Calculated properties

C$_2$GeSi$_5$ (space group Pmm2, no. 25) / HISS / density of electronic states g(E) within roughly 0.4 eV on either side of the Fermi level: 0.014 states/eV per atom / maximum zone-centre vibrational frequency of the computational cell: 866.5 cm⁻¹
MgCdZnTeO$_6$ (space group R3, no. 146) / r2SCAN / wavenumber of the lowest-lying optical phonon at the Brillouin zone centre (negative if imaginary): 114.9 cm⁻¹ / ε$_∞$ (isotropic average): 3.844 / directionally averaged long-wavelength refractive index: 1.960 / birefringence (n$_e$ − n$_o$): -0.057
CaCsSCl (space group R3m, no. 160) / DD-PBE0 / calculated lowest direct bandgap: 5.225 eV
rubidium potassium gold antimonide RbKAuSb (space group P2$_1$/m, no. 11) / BEEF-vdW / Θ$_D$ (elastic): 118.2 K
Cd$_2$MgBeS$_2$Se$_2$ (space group Pm, no. 6) / PBEsol / ε$_∞$ (isotropic average): 5.891 / directionally averaged long-wavelength refractive index: 2.427
yttrium germanide Y$_5$Ge (space group C2/m, no. 12) / PBEsol / D$_{calc}$: 4.894 g/cm3 / mean nearest-neighbour (NN) spacing: 3.180 Å / lattice parameter a: 6.377 Å / b-axis lattice constant: 3.566 Å / lattice parameter c: 15.59 Å / lattice angle β of the conventional cell: 98.17 °
Hf-Mn-Co-Rh compound HfMnCoRh (space group F$\bar{4}$3m, no. 216) / PET-OMat-S (machine-learned potential) / V/N: 15 Å³ per atom
HgBe$_3$STe$_3$ (space group Amm2, no. 38) / r2SCAN / wavenumber of the lowest-lying optical phonon at the Brillouin zone centre (negative if imaginary): 32.72 cm⁻¹